DFT results

| Compound | Symmetry | Method | Result |
|---|---|---|---|
| Na2TiTeO6 | R-3 | DFT-HSE06 | calculated smallest direct gap 3.817 eV; directionally averaged hole effective mass (harmonic mean) 2.080 m0 |
| Sr2CrN3 | P-1 | DFT-HSE06 | calculated smallest direct gap 2.030 eV |